With r²SCAN+rVV10, we obtain for Bi substituting for Sn in PbSnS3 (Pnma) (1 in 8) (remark: doubtful) a total magnetic moment per cell of 0.923 μ_B.
Calculations on a Nb-for-Ge substitution (NbGe) in kesterite-type ZnCu2GeS4 (1 out of 4) with TM yield a total magnetic moment per cell of 1 μ_B and a largest local magnetic moment (spin contribution) of 0.699 μ_B.
With rVV10, we obtain for a Li-for-W substitution (LiW) in 2H-WSe2 (1 out of 18) (remark: doubtful: the moment doesn't fit the electron count, so bands are partly filled on this k-mesh) a total magnetic moment per cell of 1.999 μ_B and a largest local magnetic moment (spin contribution) of 0.148 μ_B.
With LDA, we obtain for a F-for-O substitution (FO) (1-fold site) in trigonal Mo2InRbO8 (P-3m1) (1 out of 24) a total magnetic moment per cell of 1 μ_B and a largest local magnetic moment (spin contribution) of 0.664 μ_B.